First-principles data

Formula  Space group  System  Functional  Theoretical band gap [eV]
monoclinic LaPd  P21/m  -  vdW-DF-C09  0.00
(010)-oriented monoclinic La2PtSi2 surface  C2/m  6.4 Å film  DFT (PBEsol)  0.00
K4IBrCl2F4  Amm2  -  AM05  2.08
Rh2ZnIn2  P4/mbm  (100) surface, 13.0 Å film  HSE06 hybrid DFT  0.00